Calculations on the V_Bi[0] defect in cubic Pt₃Bi₂S₂ in I2₁3 (28-atom cell, chemical potentials of the pure elements) with DFT (PBE) yield a formation energy of 1.27 eV.
Calculations on the V_Al[0] defect (site 7 of 7) in tetragonal Ti₄NiAl₁₁ in P4mm (32-atom cell, chemical potentials of the pure elements) with PET-OMat-S (machine-learned potential) yield a formation energy of 1.68 eV.